First-principles data

compound, space group, case, theory, result
MgV2O4, I41/amd, "Co substituting for V, 1 in 8", DFT-PBEsol, density of electronic states g(E) within roughly 0.4 eV on either side of the Fermi level 0.671 states/eV per atom; spin polarisation near the Fermi level -13.71 %; M_tot per cell 1.197 Bohr magnetons; max. atomic spin moment ms 2.331 Bohr magnetons
GeRh4TiZn2, P4/mmm, "neutral Ti antisite on the Rh site, periodic cell with 32 atoms", DFT-PBEsol, density of electronic states g(E) within roughly 0.4 eV on either side of the Fermi level 0.454 states/eV per atom
LaAuSi, P-6m2, "Y substituting for La, 1 in 8", DFT-PBEsol, density of electronic states g(E) within roughly 0.4 eV on either side of the Fermi level 0.675 states/eV per atom
Ag2BaInSe4, I-42m, "neutral missing In atom, periodic cell with 32 atoms", r2SCAN+SOC, density of electronic states g(E) within roughly 0.4 eV on either side of the Fermi level 0.389 states/eV per atom
Au2RhZn5, Fmmm, -, DFT-PBEsol, density of electronic states g(E) within roughly 0.4 eV on either side of the Fermi level 0.285 states/eV per atom
Nb2Si2Ti, P4/mbm, "In replacing Si, substituted fraction x = 1/12", optB88-vdW, density of electronic states g(E) within roughly 0.4 eV on either side of the Fermi level 0.395 states/eV per atom
CaCu2La2O6, I4/mmm, -, DFT-PBEsol, density of electronic states g(E) within roughly 0.4 eV on either side of the Fermi level 0.155 states/eV per atom; G_VRH 69.47 GPa; VRH-averaged elastic modulus E 180.0 GPa; C11 293.6 GPa; C12 92.30 GPa; C13 82.42 GPa
Cd2CsNaSb2, P-3m1, "Ge replacing Sb, substituted fraction x = 1/8", MN15-L, density of electronic states g(E) within roughly 0.4 eV on either side of the Fermi level 0.282 states/eV per atom
In2Mg7, P-31m, "neutral interstitial H atom, periodic cell with 27 atoms", WC, density of electronic states g(E) within roughly 0.4 eV on either side of the Fermi level 0.387 states/eV per atom
CaFeNP, P4/nmm, "Zr replacing Ca, substituted fraction x = 1/8", r2SCAN+SOC, density of electronic states g(E) within roughly 0.4 eV on either side of the Fermi level 0.411 states/eV per atom
Ir2RhGa4, I4/mmm, -, HISS, density of electronic states g(E) within roughly 0.4 eV on either side of the Fermi level 0.298 states/eV per atom
La4Ni3PtSn2, Cm, -, vdW-DF-cx, density of electronic states g(E) within roughly 0.4 eV on either side of the Fermi level 0.776 states/eV per atom